Compound, Space group, Case, Method, Remark, Result
Hf3Sn, "P6_3/mmc, no. 194", -, r2SCAN meta-GGA, -, energy of formation -0.25 eV per atom
MgCd2Hg2Te5, "I-4m2, no. 119", -2% uniaxial strain along [001], r2SCANh, -, calculated band gap 1.03 eV
Mg6O5Se, C2/m, -, HSE06 hybrid DFT, -, elastic Debye temperature 635.0 K
MnZn6Ga6, C2/m, -, r2SCAN meta-GGA, -, net moment 0.24 μB per atom
TiNiFe2Ir2Al2, "P-4m2, no. 115", -, GGA-PBEsol, not the ground state, net moment 0.37 μB per atom
CeRhIn, "P-62m, no. 189", -, r2SCAN meta-GGA, -, density of states within about 0.2 eV of the Fermi level 1.322 states/eV per atom
Sr2Hg2InGa5, "C2, no. 5", -, r2SCAN meta-GGA, -, mean distance from the Hg site to its 5 nearest neighbours 2.775 Å
Ba2In2O5, "Ima2, no. 46", -, r2SCAN meta-GGA, -, longest distance from O to its first shell of neighbours 2.319 Å